Computed values

crystal  symmetry  system  functional  remark  net p-electron spin within the atom's projector augmented-wave sphere [electrons]
ordered Hf0.5Zr0.5O2  Pc  H at an interstitial site paired with interstitial O (H_i–O_i), polar orthorhombic phase, Hf and Zr in alternate (001) planes, charge 0, spin 1/2, about C1 symmetry, nucleus: O with 1 H at 0.99 Å, 1 Hf at 2.14 Å and 2 Zr at 2.22 to 2.39 Å, part of the defect, 2.3 Å from the atom with the most spin  HSE06 hybrid DFT  this charge is never the stable one  0.013
β-silicon nitride  -  O at an interstitial site (O_i), charge +1, spin 1/2, about C1 symmetry, nucleus: O with 1 N at 1.30 Å and 1 Si at 1.66 Å, part of the defect, 1.3 Å from the atom with the most spin  HSE06 hybrid DFT  -  0.178
monoclinic hafnium oxide  -  Mg-on-Hf substitution (Mg_Hf), charge -1, spin 1/2, about C1 symmetry, nucleus: O with 3 Hf at 2.03 to 2.16 Å, 2.82 Å from the atom with the most spin  HSE06 hybrid DFT  this charge is never the stable one  0.033
alpha-quartz silica  -  Li at an interstitial site (Li_i), charge 0, spin 1/2, about C1 symmetry, nucleus: O with 2 Si at 1.61 to 1.63 Å, 3.29 Å from the atom with the most spin  HSE06 hybrid DFT  this charge is never the stable one; its structure isn't quite that of the measured centre  0.008
wurtzite gallium nitride  -  Mn-on-Ga substitution (Mn_Ga), charge 0, spin 2, about C3v symmetry, nucleus: N with 1 Mn at 1.91 Å and 3 Ga at 1.97 to 1.98 Å, 1.91 Å from the atom with the most spin  HSE06 hybrid DFT  -  -0.088
beta-gallium oxide  C2/m  N at an interstitial site (N_i), charge +1, spin 1, about Cs symmetry, nucleus: O with 4 Ga at 1.89 to 2.10 Å, 2.81 Å from the atom with the most spin, mean of 2 alike  HSE06 hybrid DFT  -  0.021
alpha-alumina  R-3c  Cu at an interstitial site (Cu_i), charge 0, spin 1/2, about C1 symmetry, nucleus: O with 4 Al at 1.85 to 2.02 Å, 1.85 Å from the atom with the most spin  HSE06 hybrid DFT  this charge is never the stable one  0.008
rutile titanium dioxide  -  Ti monovacancy (V_Ti), charge -3, spin 1/2, about C1 symmetry, nucleus: O with 3 Ti at 1.94 to 2.00 Å, 2.45 Å from the atom with the most spin  HSE06 hybrid DFT  this charge is never the stable one  0.094
InGaZnO4  P2/m  N on O's site next to a vacancy of O, Ga and Zn ordered in rows, charge 0, spin 1/2, on the O site with 2 Ga and 2 Zn at a mean 1.99 Å and the O site with 2 Ga and 2 Zn at a mean 2.03 Å, about C1 symmetry, nucleus: N with 2 Ga at 1.86 to 1.92 Å and 2 Zn at 1.98 to 2.00 Å, part of the defect, 3.77 Å from the atom with the most spin  HSE06 hybrid DFT  this charge is never the stable one  0.037
HfSiO4  I41/amd  vacancy of Si, charge -2, spin 1, about C2 symmetry, nucleus: O with 2 Hf at 1.93 to 1.98 Å, 2.58 Å from the atom with the most spin, mean of 2 alike  HSE06 hybrid DFT  this charge is never the stable one  0.029
sinoite (disilicon dinitride oxide)  -  Si monovacancy paired with H at an interstitial site (V_Si–H_i), charge -2, spin 1/2, about C1 symmetry, nucleus: N with 2 Si at 1.62 to 1.63 Å, 3.09 Å from the atom with the most spin  HSE06 hybrid DFT  -  0.028
w-aluminum nitride  -  As-on-Al substitution (As_Al), charge +1, spin 1/2, about Cs symmetry, nucleus: N with 3 Al at 1.90 to 1.94 Å and 1 As at 1.94 Å, 3.32 Å from the atom with the most spin, mean of 2 alike  HSE06 hybrid DFT  this charge is never the stable one  0.098